DFT results

HSE06 predicts that the N_O–La_Hf center in baddeleyite-type HfO2 (charge -1, spin 1/2, on the O site with 4 Hf at a mean 2.20 Å, about C1 symmetry, nucleus: Hf with 6 O at 2.04 to 2.32 Å and 1 N at 2.17 Å, 2.17 Å from the atom with the most spin) (remark: this charge is never the stable one; the isotropic part lacks core polarization) has a ¹⁷⁷Hf A-tensor eigenvalue of smallest magnitude of -17.9 MHz, a ¹⁷⁷Hf principal hyperfine coupling constant (middle by magnitude) of -19.5 MHz and a principal component of A(¹⁷⁷Hf) with the largest absolute value of -21.4 MHz.